DFT results

## CuTlO2 [P6_3/mmc]
DFT-PBEsol results
E_form: -0.6 eV per atom

## ordered Hf0.5Zr0.5Nb2N [P4mm], 1/1 superlattice
DFT-HSE06 results
volume per atom: 15 Å³ per atom

## YbNaSe2 [P6_3/mmc]
DFT-PBEsol results
electron effective mass: 0.48 mₑ

## ordered AgBr0.5I0.5, 2D slab, 2L, θ = 180°, I atop Br
r2SCAN+D3(BJ) results
remark: doubtful
conduction band minimum below the vacuum level: 4.7 eV

## Sn2Ru [I4/mcm]
PBEsol+DMFT results
calculated E_gap: 0.0 eV

## AlAs [P4_2/mnm]
EV93 results
photon energy at which the absorption coefficient reaches 10 μm⁻¹: 3.000 eV
reflectivity at 589 nm: 28.19 %
real refractive index (589 nm): 3.264
optical extinction coefficient at a wavelength of 589 nm: 0.006
real refractive index (193 nm): 1.336
optical extinction coefficient at a wavelength of 193 nm: 2.779
experiment: AlAs (F-43m): refractive index 3.1 (at 676.6 nm)

## AlMn3Cr2 [P4/mmm]
RPA@r2SCAN results
E_form: -0.1 eV per atom

## Ti6CN2 [P-31m]
DFT-r2SCAN results
remark: doubtful
net magnetic moment μ: 0.2 μB/atom

## RhIr2Co2 [P4/n], 2/2 superlattice
PBEsol+DMFT results
maximum dynamically screened moment of a d shell in the paramagnetic state: 0.818 Bohr magnetons
maximum instantaneous local moment of a d shell: 1.666 Bohr magnetons
quasi-particle mass in units of the bare band mass: 1.922

## ordered CaAl2Sn0.5Ge0.5 [Cmmm]
DFT-r2SCAN results
volume per atom: 21 Å³ per atom

## MgZnC3 [P2/m], 1 + 1 superlattice
DFT-r2SCAN results
calculated density: 3.430 g/cm^3
average distance from each atom to its closest neighbor: 1.649 Å
lattice constant a: 5.772 Å
unit-cell edge length b: 3.679 Å
cell length c: 6.375 Å
conventional unit cell angle β: 115.9 deg

## Ni4RhTi [F-43m]
SOGGA results
volume per atom: 12 Å³ per atom